Formula; Space group; Case; Theory; Remark; Result
single Ir adatom on a free-standing h-BN monolayer containing a divacancy; -; -; RPBE on r2SCAN+rVV10 geometries; the same calculation in r2SCAN+rVV10 missed its lab check; "binding energy (at its deepest site, against the free atom, positive if bound) 8.23 eV; energy relative to the free atom (at the transition state for passing through) -7.42 eV; energy relative to an adatom on the pristine sheet (at its deepest site) -7.99 eV; energy relative to an adatom on the pristine sheet (at the transition state for passing through) -7.19 eV"
Ta2AlC MAX phase; P63/mmc; averaged over orientations, single crystal with fully diffuse surfaces; r2SCAN + a Boltzmann size-effect model; "not checked against measurements; its bulk resistivity comes from a calculation that missed its lab check"; "thin-film resistivity at 295 K (5 nm thick) 47.8 μΩ cm; thin-film resistivity at 295 K (10 nm thick) 36.0 μΩ cm; thin-film resistivity at 295 K (20 nm thick) 29.6 μΩ cm; thin-film resistivity at 295 K (50 nm thick) 25.8 μΩ cm"
amorphous SiOC (9 at.% C, no H, modeled as Si42C10O64); -; reaction Si-O + NH3 → Si-NH2 + H-O of one molecule with one Si-O bond, for one representative 1.61 Å Si–O bond, attacked Si coordinated by 4 O, leaving O by 2 Si, Si–O–Si angle 122°; r2SCAN on r2SCAN+rVV10 geometries; "barely checked against measurements; the glass is a bond-switching model; probably about 0.2 eV too low, to judge by coupled cluster on molecules"; "transition-state energy (relative to the free gas and the empty glass) 1.78 eV; activation barrier (from the molecule's lowest state beside the bond) 1.93 eV"
cubic Au2Bi; Fd-3m; at the r2SCAN equilibrium geometry; PBEsol + Boltzmann transport with a constant relaxation time; the same calculation in r2SCAN missed its lab check on Hall coefficients for a constant mean free path; ordinary weak-field Hall coefficient at 295 K (negative if electron-like) 1.81 ×10⁻¹⁰ m³/C